Simulation summary

- ε-SnCu3(100) surface (space group Pmmn), 6.4 Å slab: PBEsol nearest-neighbor distance averaged over all atoms 2.597 Å, geometric slab thickness excluding atomic radii 4.776 Å, min. internuclear distance 2.516 Å
- NaCl-type lanthanum monoselenide(001) surface, 12.2 Å slab: PBE nearest-neighbor distance averaged over all atoms 2.997 Å, geometric slab thickness excluding atomic radii 9.484 Å, min. internuclear distance 2.932 Å
- Ru2NbTa(110) surface (space group P4/mmm), 8.7 Å slab: PBE nearest-neighbor distance averaged over all atoms 2.653 Å, geometric slab thickness excluding atomic radii 6.718 Å, min. internuclear distance 2.577 Å
- TiHf2C3(10-10) surface (space group P-3m1), 11.1 Å slab: PBEsol nearest-neighbor distance averaged over all atoms 2.147 Å, geometric slab thickness excluding atomic radii 9.875 Å, min. internuclear distance 2.030 Å
- Ga2TeSe (space group R3m), 2D sheet, 1 layer thick: PBE+D3(BJ) nearest-neighbor distance averaged over all atoms 2.514 Å, thickness between the outermost atoms 4.908 Å, lattice constant a 3.930 Å
- Cd2SrPSb(11-20) surface (space group P3m1), 6.8 Å slab: PBEsol nearest-neighbor distance averaged over all atoms 2.737 Å, geometric slab thickness excluding atomic radii 5.303 Å, min. internuclear distance 2.584 Å
- ScTaC2 (space group R-3m), (11-20) surface, 7.9 Å film: PBEsol nearest-neighbor distance averaged over all atoms 2.153 Å, geometric slab thickness excluding atomic radii 6.324 Å, min. internuclear distance 2.056 Å
- CuInTe2 (copper indium telluride) (space group C2/m), (010) surface, 4.1 Å slab: PBE nearest-neighbor distance averaged over all atoms 2.517 Å, geometric slab thickness excluding atomic radii 3.640 Å, min. internuclear distance 2.418 Å
- Cu3Ni2(100) surface (space group C2/m), 3.6 Å slab: PBEsol nearest-neighbor distance averaged over all atoms 2.381 Å, geometric slab thickness excluding atomic radii 2.420 Å, min. internuclear distance 2.298 Å
- Al2Cu2Pt(001) surface (space group C2/m), 8.9 Å slab: PBE nearest-neighbor distance averaged over all atoms 2.490 Å, geometric slab thickness excluding atomic radii 7.400 Å, min. internuclear distance 2.471 Å
- TiB (space group Pnma), (001) surface, 6.8 Å film: PBEsol nearest-neighbor distance averaged over all atoms 2.001 Å, geometric slab thickness excluding atomic radii 5.657 Å, min. internuclear distance 1.723 Å
- MoWGeSi3(010) surface (space group Amm2), 4.6 Å slab: PBE nearest-neighbor distance averaged over all atoms 2.548 Å, geometric slab thickness excluding atomic radii 2.950 Å, min. internuclear distance 2.509 Å
- δ-SnAu(10-10) surface, 3.8 Å slab: PBE nearest-neighbor distance averaged over all atoms 2.794 Å, geometric slab thickness excluding atomic radii 1.930 Å, min. internuclear distance 2.794 Å
- LuLi2Cl5(100) surface (space group I4/m), 12.1 Å slab: LDA nearest-neighbor distance averaged over all atoms 2.340 Å, geometric slab thickness excluding atomic radii 11.43 Å, min. internuclear distance 2.160 Å
- ZrO2 (zirconia), (100) surface slab, ~8 Å thick, outermost O replaced by S: PBEsol nearest-neighbor distance averaged over all atoms 2.125 Å, thickness between the outermost atoms 8.371 Å, distance from a substituted site to the nearest host atom in the film 2.420 Å
- Cd5S3Se2(010) surface (space group Cm), 6.4 Å slab: PBE nearest-neighbor distance averaged over all atoms 2.534 Å, geometric slab thickness excluding atomic radii 4.715 Å, min. internuclear distance 2.482 Å
- AlGaN2(11-20) surface (space group R-3m), 4.4 Å slab: PBEsol nearest-neighbor distance averaged over all atoms 2.013 Å, geometric slab thickness excluding atomic radii 2.929 Å, min. internuclear distance 1.971 Å
- Ge2BiSbTe5 (space group Cm), (010) surface, 6.1 Å film: PBEsol nearest-neighbor distance averaged over all atoms 2.762 Å, geometric slab thickness excluding atomic radii 3.631 Å, min. internuclear distance 2.678 Å
- Hf2Ta3 (space group C2/m), (100) surface, 20.7 Å film: LDA nearest-neighbor distance averaged over all atoms 2.770 Å, geometric slab thickness excluding atomic radii 18.92 Å, min. internuclear distance 2.681 Å
- YInAl2N4 (space group R3m), (11-20) surface, 7.8 Å film: PBEsol nearest-neighbor distance averaged over all atoms 2.043 Å, geometric slab thickness excluding atomic radii 6.896 Å, min. internuclear distance 1.884 Å
- Ga5P3As2(100) surface (space group I-4m2), 7.9 Å slab: PBE nearest-neighbor distance averaged over all atoms 2.384 Å, geometric slab thickness excluding atomic radii 6.704 Å, min. internuclear distance 2.349 Å
- AlGaP2(11-20) surface (space group P3m1), 3.8 Å slab: r2SCAN nearest-neighbor distance averaged over all atoms 2.284 Å, geometric slab thickness excluding atomic radii 2.267 Å, min. internuclear distance 2.277 Å
- GaLaBaO4(100) surface (space group I4mm), 7.9 Å slab: PBE nearest-neighbor distance averaged over all atoms 2.144 Å, geometric slab thickness excluding atomic radii 6.538 Å, min. internuclear distance 1.885 Å
- Ga2In3As3Sb2(11-20) surface (space group R3m), 6.5 Å slab: r2SCAN nearest-neighbor distance averaged over all atoms 2.586 Å, geometric slab thickness excluding atomic radii 5.287 Å, min. internuclear distance 2.417 Å